Fe9Te8 (Fm-3m, No. 225), double counting: fixed, bands: r2scan, kelvin: 600
functional: r2SCAN+DMFT at 600 K with a fixed double counting
resistivity's change with a tenth of the assumed scattering rate: 0.00 %
paramagnet's power factor at 600 K by DMFT: 0.6 μW/(cm K²)
paramagnet's electronic thermal conductivity at 600 K by DMFT: 3.7 W/(m K)

Co2MnTa (Fm-3m, No. 225), double counting: fixed, bands: r2scan, kelvin: 600
functional: r2SCAN+DMFT at 600 K with a fixed double counting
resistivity's change with a tenth of the assumed scattering rate: 25 %
paramagnet's power factor at 600 K by DMFT: 5.5 μW/(cm K²)
paramagnet's electronic thermal conductivity at 600 K by DMFT: 15.2 W/(m K)

Fe7Ti6 (I4/mmm, No. 139), double counting: fixed, bands: r2scan, kelvin: 600
functional: r2SCAN+DMFT at 600 K with a fixed double counting
resistivity's change with a tenth of the assumed scattering rate: 53 %

Mn2DySr3O8 (Amm2, No. 38)
functional: PBEsol+DMFT at 600 K
resistivity's change with a tenth of the assumed scattering rate: 2 %
paramagnet's electronic thermal conductivity at 600 K by DMFT: 0.8 W/(m K)
paramagnet's power factor at 600 K by DMFT: 0.0 μW/(cm K²)